Calculated properties

| Compound | Space group | System | Theory | Remark | Result |
|---|---|---|---|---|---|
| PbMgSeTe | P3m1, no. 156 | - | RPBE | - | hole effective mass (harmonic mean over directions) 0.540 m₀ |
| HfSi4C5 | P3m1 | - | PBE | - | hole effective mass (harmonic mean over directions) 0.715 m₀ |
| ordered W0.25Mo0.75S2 | Pmm2, no. 25 | - | r2SCAN+rVV10 | doubtful: two programs disagree under rev-vdW-DF2 | hole effective mass (harmonic mean over directions) 0.729 m₀ |
| YScIn2N4 | Cm | +1.5% shear strain between [001] and [010] | vdW-DF-cx | doubtful | hole effective mass (harmonic mean over directions) 0.564 m₀ |
| indium(II) selenide | - | freestanding sheet, -1.5% equibiaxial in-plane strain | LDA | - | hole effective mass (harmonic mean over directions) 4.864 m₀ |
| SrPbSn2O6 | I-42m, no. 121 | - | PBEsol | - | hole effective mass (harmonic mean over directions) 1.348 m₀ |
| SnPb2SeTe2 | P-3m1, no. 164 | - | r²SCAN | - | hole effective mass (harmonic mean over directions) 0.104 m₀ |
| LaLuAl2O6 | I-42m, no. 121 | (001) biaxial strain, ε = +3% | PBEsol | doubtful | hole effective mass (harmonic mean over directions) 1.373 m₀ |
| brannerite-type zinc metavanadate | - | [010] axis strained uniaxially by -3.6% | GLLB-SC | - | hole effective mass (harmonic mean over directions) 1.698 m₀ |
| MgLa2O4 | I4/mmm, no. 139 | (001) biaxial strain, ε = +0.8% | PBE | doubtful | hole effective mass (harmonic mean over directions) 2.323 m₀ |
| α-Ga4GeO8 | - | - | PBEsol | - | hole effective mass (harmonic mean over directions) 3.123 m₀ |
| WMo3S3Te5 | Pm | at 3 GPa | LDA | - | hole effective mass (harmonic mean over directions) 1.931 m₀ |
| ordered Sc0.5In0.5N | P4/mmm, no. 123 | - | PBE | doubtful | hole effective mass (harmonic mean over directions) 0.542 m₀ |
| Si2GeO6 | C222, no. 21 | - | PBE+D3(BJ) | doubtful | hole effective mass (harmonic mean over directions) 3.056 m₀ |
| Ge2Sc2Te5 | P-3m1, no. 164 | - | r²SCAN | - | hole effective mass (harmonic mean over directions) 0.399 m₀ |
| Hf2IrAgSn2 | R3m | -1.6% uniaxial strain along [1-100] | PBE | - | hole effective mass (harmonic mean over directions) 0.532 m₀ |
| K5CuSe3 | P-62m, no. 189 | in the K5NaSe3 lattice | PBEsol | doubtful | hole effective mass (harmonic mean over directions) 2.808 m₀ |
| Ba2PbSnO6 | Fm-3m | - | mBJ | doubtful | hole effective mass (harmonic mean over directions) 1.395 m₀ |
| ordered SrHf0.5Ti0.5O3 | I4/m, no. 87 | - | PW91 | doubtful | hole effective mass (harmonic mean over directions) 1.886 m₀ |
| InAl3N4 | Cm | on the lattice of GaAl3N4 | r²SCAN | - | hole effective mass (harmonic mean over directions) 0.754 m₀ |
| GaAl2PAs2 | P3m1 | - | PBE | - | hole effective mass (harmonic mean over directions) 0.182 m₀ |
| Sr2SnZrO6 | Pmm2, no. 25 | - | PBEsol | doubtful | hole effective mass (harmonic mean over directions) 1.348 m₀ |
| ditantalum pentoxide | Pmm2, no. 25 | under +0.75% shear between [001] and [100] | PBE | - | hole effective mass (harmonic mean over directions) 1.887 m₀; strain energy 0.170 meV atom⁻¹; shear stress σs 0.531 GPa |
| AuSbV2O7 | C2, no. 5 | (001) biaxial strain, ε = +1.5% | LDA+U | doubtful | hole effective mass (harmonic mean over directions) 2.029 m₀ |